Computed values

HSE06 + SOC predicts that the junction between Ga0.5625Al0.4375N and Ga0.25Al0.75N, (0001) orientation, at the in-plane lattice constant of AlN (remark: this method failed a lab check: barrier for holes) has a hole barrier from the first layer into the second of 0.350 eV.